DFT results

Within DFT-r2SCAN, one impact of a neutral 50 eV Ar atom on Si0.5Ge0.5(100)-(2×1), with one Cl on each dimer atom (incident at 55° from the normal, on a line that passes 1.64 Å from Cl 2.0 Å above the top and 1.44 Å from Cl 1.9 Å above the top, slab at 0 K) (remark: not checked against measurements; a longer run might end differently; one trajectory, not a mean) is found to have a lasting energy change (of the relaxed slab and whatever left it, at rest, over the untouched slab and the free projectile) of 2.28 eV.

One impact of a neutral 25 eV Xe atom on a-SiO2 with F (reconstructed) (normal incidence, aimed 0.1 Å from the highest Si atom, on a line passing 0.89 Å from an F 0.8 Å above the top and 0.10 Å from an Si 0.4 Å below the top, slab at 0 K) was studied in PBEsol on r2SCAN geometries (remark: not checked against measurements; one trajectory, not a mean; a learned potential made the glass), where its lasting energy change (of the relaxed slab and whatever left it, at rest, over the untouched slab and the free projectile) equals 4.80 eV.

One impact of a neutral 50 eV Ar atom on Mo(110) covered by a half-monolayer O adlayer in threefold hollows, (2×1) periodicity (incident at 55° from the normal, on a line that passes 1.28 Å from O 1.1 Å above the top and 1.56 Å from Mo at the top, slab at 0 K) was studied in DFT-r2SCAN (remark: not checked against measurements; one trajectory, not a mean), where its lasting energy change (of the relaxed slab and whatever left it, at rest, over the untouched slab and the free projectile) equals 2.31 eV.

Within r2SCAN+rVV10 on r2SCAN geometries, one impact of a neutral 25 eV He atom on restructured amorphous Si3N4 with fluorine and NH (normal incidence, aimed 0.1 Å from the highest Si atom, on a line passing 0.69 Å from an F 0.6 Å above the top and 0.10 Å from an Si 0.8 Å below the top, slab at 0 K) (remark: not checked against measurements; one trajectory, not a mean; a learned potential made the glass) is found to have a lasting energy change (of the relaxed slab and whatever left it, at rest, over the untouched slab and the free projectile) of 2.68 eV.

One impact of a neutral 50 eV Ar atom on clean Si(100) surface with the p(2×2) buckled-dimer reconstruction (incidence along the surface normal, lateral distance 1.79 Å to an Si atom at the top and 0.84 Å to an Si atom 1.4 Å below the top, slab temperature 0 K) was studied in RPBE on r2SCAN geometries (remark: not checked against measurements; not converged with the k-mesh; one trajectory, not a mean), where its lasting energy change (of the relaxed slab and whatever left it, at rest, over the untouched slab and the free projectile) equals 10.31 eV.

One impact of a neutral 75 eV Ar atom on fluorinated monoclinic HfO2(-111), with 18.3 F per nm² (incident along the normal, aimed at a point 0.1 Å from the middle of the widest gap between the top atoms, on a line that passes 1.73 Å from F 1.0 Å above the top and 1.85 Å from F 0.3 Å above the top, slab at 0 K) was studied in r2SCAN+rVV10 on r2SCAN geometries (remark: not checked against measurements; an atom too slow to escape was removed all the same; one trajectory, not a mean), where its lasting energy change (of the relaxed slab and whatever left it, at rest, over the untouched slab and the free projectile) equals 9.68 eV.

Within PBEsol on r2SCAN geometries, one impact of a neutral 25 eV Ar atom on 1L-WS2 (normal incidence, aimed 0.1 Å from the highest atom (S), path passing 0.10 Å from S at the top and 1.73 Å from W 1.6 Å below the top, slab at 0 K) (remark: not checked against measurements; one trajectory, not a mean) is found to have a lasting energy change (of the relaxed slab and whatever left it, at rest, over the untouched slab and the free projectile) of 7.47 eV.

Within r2SCAN+rVV10 on r2SCAN geometries, one impact of a neutral 75 eV Ar atom on Ru(0001) without adsorbates (θi = 0°, aim point 0.1 Å off the centre of the largest gap between the top atoms, impact parameters 1.46 Å and 1.58 Å to two Ru atoms at the top, T = 0 K) (remark: not checked against measurements; a longer run might end differently; not converged with the k-mesh; one trajectory, not a mean) is found to have a lasting energy change (of the relaxed slab and whatever left it, at rest, over the untouched slab and the free projectile) of 3.71 eV.

One impact of a neutral 35 eV Ar atom on GaN(0001) carrying 3 Cl per 4 outermost Ga (0° incidence, line of flight 1.42 Å from Cl located 1.8 Å above the top and 0.16 Å from Ga located 0.1 Å under the top, surface temperature 0 K) was studied in DFT-r2SCAN (remark: not checked against measurements; one trajectory, not a mean), where its lasting energy change (of the relaxed slab and whatever left it, at rest, over the untouched slab and the free projectile) equals 3.54 eV.